DFT results

PET-OMAD-S (machine-learned potential) gives a neutral zirconium vacancy (VZr) (13-fold site) in RuZr$_{6}$Te$_{2}$ (P31m, trigonal) (27-atom supercell, elemental reference states) an E$_{f}$ of 1.87 eV.
r²SCAN predicts that a neutral bismuth-on-indium antisite (BiIn) in BiIn$_{2}$Te (R-3m, rhombohedral) (28-atom supercell, elemental reference states) has an E$_{f}$ of 0.31 eV.
PBEsol predicts that the neutral selenium self-interstitial (Se$_{\mathrm{i}}$) in NaRbSe (P4/nmm, tetragonal) (24-atom supercell, elemental reference states) has an E$_{f}$ of 0.67 eV.
PBEsol gives a neutral manganese-on-rhodium antisite (MnRh) (next to 2 Ge and 6 Mn) in Rh$_{3}$Mn$_{2}$Ge (P-3m1, trigonal) (36-atom supercell, elemental reference states) an E$_{f}$ of 0.90 eV.